DFT results

* δ-ZnCl₂(100) surface, reaction Zn* + 2 Cl* + CH3CN(g) → Zn vacancy + ZnCl2(CH3CN)(g) at a top Zn atom (originally bonded to 4 Cl), 1.82 nm² supercell: r2SCAN+rVV10 (remark: not checked against measurements) overall energy of reaction per atom etched 1.90 eV
* diamond cubic Si in Fd-3m, Al on Si's site next to interstitial Cr, charge +1, spin 2, about Cs symmetry, nucleus: Si with 3 Si at 2.35 to 2.37 Å, 1 Al at 2.55 Å and 1 Cr at 2.65 Å, 2.65 Å from the atom with the most spin, mean of 2 alike: HSE06 hybrid DFT (remark: the isotropic part lacks core polarization) isotropic HFCC of ²⁹Si 8.00 MHz, ²⁹Si dipolar hyperfine coupling T (A∥ = a_iso + 2T) 2.33 MHz